CsRb4Cl5 (Immm) | PET-OMAD-S (machine-learned potential) | Debye temperature (elastic): 162.9 K